Computed values

DFT (r2SCAN) gives Mg$_4$LaSi$_3$ (No. 123) a density of states within about 0.2 eV of the Fermi level of 0.291 states/eV per atom.
DFT (PBEsol) predicts that Ni$_2$In$_2$Ge (No. 164) has a density of states within about 0.2 eV of the Fermi level of 0.364 states/eV per atom, a shear modulus (Hill average) of 46.24 GPa, a Young's modulus (Hill average) of 122.6 GPa, an elastic constant C11 of 170.6 GPa, an elastic constant C12 of 100.3 GPa and an elastic constant C13 of 81.44 GPa.
DFT (r2SCAN) gives rock-salt LaO (No. 225) ((001) plane strained biaxially by -1.5%) a density of states within about 0.2 eV of the Fermi level of 0.488 states/eV per atom, a mean Fermi velocity of 7.234 10⁵ m/s, a Drude plasma energy (mean over directions) of 6.781 eV, a Drude plasma energy (in the basal plane) of 6.819 eV, a Drude plasma energy (along c) of 6.703 eV and a resistivity times mean free path, ρλ (mean over directions) of 8.629 10⁻¹⁶ Ω m².
rVV10 predicts that Cu$_2$VS$_4$ (No. 111) has a density of states within about 0.2 eV of the Fermi level of 0.811 states/eV per atom, a shear modulus (Hill average) of 11.42 GPa, a Young's modulus (Hill average) of 30.31 GPa, an elastic constant C11 of 94.37 GPa, an elastic constant C12 of 14.62 GPa and an elastic constant C13 of 13.75 GPa.
optB88-vdW gives VMoAs$_2$ (No. 164) (cell parameters taken from VMoP$_2$) a density of states within about 0.2 eV of the Fermi level of 0.536 states/eV per atom and a mean Fermi velocity of 3.498 10⁵ m/s.
AM05 predicts that La2InN (P63/mmc) has a density of states within about 0.2 eV of the Fermi level of 1.135 states/eV per atom.
DFT (r2SCAN) gives Ca$_2$RhAgGa (No. 44) (cell parameters taken from Ca$_2$RhCuGa) a density of states within about 0.2 eV of the Fermi level of 0.433 states/eV per atom.
hybrid DFT (HSE06) predicts that Sn$_2$Pb$_3$Si$_3$ (No. 35) ((001) plane strained biaxially by +0.5%) has a density of states within about 0.2 eV of the Fermi level of 0.084 states/eV per atom, an energy relative to the unstrained cell of 0.421 meV/atom and a mean in-plane stress, positive in tension of 0.397 GPa.
HISS gives ZrAuCu4 (F-43m) (+1.6% biaxial strain in the (111) plane) a density of states within about 0.2 eV of the Fermi level of 0.392 states/eV per atom, an energy relative to the unstrained cell of 6.122 meV/atom and a mean in-plane stress, positive in tension of 4.213 GPa.
hybrid DFT (HSE06) gives HfTaNi$_4$Si$_4$ (No. 65) (external pressure of 5 GPa) a density of states within about 0.2 eV of the Fermi level of 0.333 states/eV per atom.
DFT-LDA predicts that Ti$_2$W$_7$ (No. 164) has a density of states within about 0.2 eV of the Fermi level of 0.720 states/eV per atom.
r2SCAN+rVV10 predicts that ZnBiTe (No. 31) (cell parameters taken from NiBiTe) (remark: doubtful) has a density of states within about 0.2 eV of the Fermi level of 0.387 states/eV per atom.